* the reaction Mo(N(CH3)2)4* → Mo(CH3NCH2)(N(CH3)2)3* + H* on Mo(110) precovered with 9.1 C per nm², 1.75 nm² cell: optB88-vdW//rev-vdW-DF2 (remark: this method puts whole depositions too far uphill; the surface itself rearranges; the layer rearranges into a lower form than its reference; it may split as it lands; the layer has a lower arrangement that the search missed; may include a further rebuilding of the surface) Δ_rE for separately adsorbed species -0.72 eV
* methylated amorphous SiO2 (a model of SiOCH), with 2.8 Si-CH3 and 1.4 OH per nm², reaction O-H* + SiH2(NEt2)2 → O-SiH2(NEt2)* + HNEt2 (SiH2(NEt2)2 = bis(diethylamino)silane) at a full inhibitor layer of (dimethylamino)trimethylsilane (bound by SiMe3(NMe2) + H* → SiC3H9* + C2H7N; 0.7 per nm²), 1.45 nm² cell: ωB97M-V//r²SCAN+rVV10 (remark: not checked against measurements; one patch of a glass that a learned potential made; the slab may have a lower form) ΔE_r for non-interacting reactants going to non-interacting products -0.42 eV
* surface reaction CHCHCHCHC(ads) + O(ads) → CCHCHCHC(ads) + OH(ads) on Ru(10-11): optB88-vdW//rev-vdW-DF2 (remark: not checked against measurements) Δ_rE for separately adsorbed species 0.25 eV